Calculated properties

We ran LDA on Ag2In3Sn2(110) surface in C2/m, no. 12 (8.4 Å thick) (remark: doubtful) and found that its density of states within about 0.2 eV of the Fermi energy is 0.384 states/eV per atom. When Ti3Se(010) surface in Cmcm, no. 63 (4.7 Å thick) is calculated with r2SCAN+D3(BJ)-ATM, the density of states within about 0.2 eV of the Fermi energy is 0.936 states/eV per atom. We ran SCAN+rVV10 on a thin film exposing the (001) face of Pd4Ni (slab thickness ca. 9 Å, Miller indices {100} in the underlying cubic lattice, Pt substitution at the outermost Pd positions) and found that its density of states within about 0.2 eV of the Fermi energy is 1.133 states/eV per atom, its near-E_F spin polarization is -42.79 % and its largest local spin magnetic moment μ_spin is 1.051 Bohr magnetons. We ran vdW-DF2 on NbCo6Al5(010) surface in Cmmm, no. 65 (18.3 Å thick) and found that its density of states within about 0.2 eV of the Fermi energy is 0.590 states/eV per atom, its near-E_F spin polarization is 19.15 % and its largest local spin magnetic moment μ_spin is 0.388 Bohr magnetons.